gas-phase dissociative ionization e⁻ + GaMe2(OH) → GaMe2 + OH⁺ + 2 e⁻; CCSD(T)//ωB97X-D3(BJ) (remark: not checked against measurements); thermodynamic energy threshold E_thr at 0 K: 17.69 eV
ion-pair dissociation of gaseous TeF into Te⁺ and F⁻ by electron impact; r2SCAN-D4//ωB97X-D3(BJ) (remark: not checked against measurements); thermodynamic energy threshold E_thr at 0 K: 9.26 eV
electron-impact fragmentation of HfHF2 gas into the cation HfF2⁺ and the atomic anion H⁻; r2SCAN-D4//ωB97X-D3(BJ) (remark: not checked against measurements); thermodynamic energy threshold E_thr at 0 K: 9.94 eV
Ir(O)H⁺ formation from gaseous IrO2H⁺ by neutral loss of O; ωB97M-V//ωB97X-D3(BJ) (remark: not checked against measurements; unsure, as CCSD(T) disagrees); 0 K dissociation energy: 4.06 eV